Computed values

Sr4SbAs2 (space group No. 122) by r²SCAN+rVV10 → volume-normalised absorption cross-section of a small spherical particle in water over 400–700 nm 5.3 μm²/μm³, volume-normalised absorption cross-section of a small spherical particle in water over 700–1350 nm 12 μm²/μm³
Ta4Nb4Ru (space group I4/mmm) by DFT-r2SCAN → mean Bader basin volume V_Bader of Ta 17.3 Å³, mean Bader basin volume V_Bader of Nb 16.8 Å³, mean Bader basin volume V_Bader of Ru 19.7 Å³
Mg2Pt5GaB2 (space group P4/mbm) by DFT-r2SCAN → real permittivity ε′ at 633 nm -1.4, imaginary dielectric function ε2(633 nm) 19
Sr6HfO8 (space group No. 225) by DFT-r2SCAN → dE_g/dP 63.8 meV/GPa, calculated volume deformation potential of the band gap aV -5.97 eV, calculated derivative of the smallest direct gap with respect to ln V -5.97 eV, bulk modulus B 93.6 GPa
ZrCoP (space group No. 194) by DFT-r2SCAN → average partial charge on zirconium by Bader partitioning 1.74 e, average partial charge on cobalt by Bader partitioning -0.59 e, average partial charge on phosphorus by Bader partitioning -1.15 e
Ag2InSn (space group Amm2) by DFT-r2SCAN → Fermi-level density of states g(EF) in the presence of SOC 0.33 per eV per atom
Pd4AuB (space group No. 15) by DFT-r2SCAN → bulk modulus B 171 GPa
NiZrTe2 (space group Cmce) by r²SCAN+rVV10 → λ at the reflectance dip 520 nm, R at the reflectance dip 34 %
LaPtAl4 (space group No. 63) by DFT-r2SCAN → ε2^inter(3 eV) 14, ε2^inter(5 eV) 7.3
HfPt6Sn (space group No. 123) by DFT-r2SCAN → hafnium 5d density of states at the Fermi energy per eV per hafnium atom 0.023, platinum 5d density of states at the Fermi energy per eV per platinum atom 0.27, tin 5s density of states at the Fermi energy per eV per tin atom 0.003, tin 5p density of states at the Fermi energy per eV per tin atom 0.096
CaEu2ReO6 (space group No. 14) by DFT-HSE06 → calculated electronic band gap 0.1 eV
Rb2WI6 (space group No. 87) by r²SCAN+U+rVV10 → electron DOS effective mass 3.7 m₀, effective density of states in the conduction band at room temperature 1.8e+20 cm^-3, energy offset of the next same-spin conduction band 1.28 eV, mh* 1.1 m₀, DOS effective mass m*_DOS (holes) 4.4 m₀, effective valence band density of states (300 K) 2.3e+20 cm^-3
RbCoRuCl6 (space group C2) by r²SCAN+U+rVV10 → 3p orbital population per Cl atom (occupied states) 5.5, occupied Cl 3p band center relative to the valence band maximum -3.39 eV
Cu2FeTi3S8 (space group No. 166) by DFT-r2SCAN → atomic volume 18 Å3/atom
CsSi2P3 (space group No. 15) by DFT-r2SCAN → 5p orbital population per Cs atom (occupied states) 6.0, occupied Cs 5p band center relative to the valence band maximum -8.65 eV, 3p orbital population per Si atom (occupied states) 2.4, 3p orbital population per P atom (occupied states) 3.9, occupied P 3p band center relative to the valence band maximum -2.66 eV
Sr3Ga2ZrO8 (space group No. 164) by DFT-HSE06 → calculated minimum direct band gap 5.16 eV, calculated SOC-corrected band gap 5.12 eV
Y3Cu2Ga7 (space group R-3m) by DFT-r2SCAN → average partial charge on yttrium by Bader partitioning 1.49 e, average partial charge on copper by Bader partitioning -0.45 e, average partial charge on gallium by Bader partitioning -0.51 e
Sr3Mn2TiO9 (space group No. 164) by r²SCAN+U → largest on-site spin moment (sphere-integrated) 2.52 μ_B
Zr6VTe2 (space group P-62m) by DFT-r2SCAN → modulus of rigidity (G) 50.2 GPa, Young's modulus 130 GPa, Poisson ratio 0.30, crystal density 7.21 g/cm3, bulk modulus B 107 GPa, AU 0.41
SrCu2Se2 (space group No. 164) by DFT-r2SCAN (remark: elastically unstable) → crystal density 5.88 g/cm3
CaBiCr2O6 (space group No. 31) by r²SCAN+U → N(EF) 0.16 per eV per atom
Hf2TiRh (space group No. 123) by DFT-r2SCAN → λ at the reflectance dip 420 nm, R at the reflectance dip 37 %
C6H8N2O6 (space group No. 2) by r²SCAN+rVV10 shifted to the HSE06 gap → n(0) 1.68, electronic part of the relative permittivity (εel) 2.81, n at 589 nm 1.71, Δn(λ → ∞) 0.355, Δn(589 nm) 0.386, Abbe number 30
NaTlPaCl6 (space group No. 163) by r²SCAN+rVV10 → electron effective mass in the ab plane 32 m₀